Simulation summary

DFT (PBEsol) gives the band of the bend of SiH bonded to four Si (2 modes per cell) at the reacting site after the step SnH4(g) → SnH3* + H* (at an adatom and the nearest rest atom (bare Si and bare Si)) on clean Si(111)-2×2 with adatoms (1.5 nm² cell) (remark: the product may have lower forms) an intensity-weighted average harmonic wavenumber of 541 cm-1. rev-vdW-DF2 predicts that the band of the O-H stretch of hydrogen-bonded OH bonded to Si (the lower in wavenumber of 2 such; one mode per cell) at the reacting site after the step O-H* + Hf(OMe)4 → O-Hf(OMe)3* + MeOH on α-cristobalite SiO2(101) with 4.9 single silanols per nm² (1.6 nm² cell) (remark: such values missed their lab check in r2SCAN+rVV10; the product may have lower forms) has a harmonic vibrational wavenumber ν̃ of 3152 cm-1. DFT (PBEsol) predicts that the band of the N-H stretch of weakly hydrogen-bonded NH bonded to two Si (2 modes per cell) at the reacting site before the step N-H* + MoCl5 → N-MoCl4* + HCl on NH₂/NH-terminated β-Si₃N₄(0001) (6.0 NH₂ nm⁻², 6.0 NH nm⁻²) (cell area 1.5 nm²) (remark: such values missed their lab check in r2SCAN+rVV10) has an intensity-weighted average harmonic wavenumber of 3162 cm-1.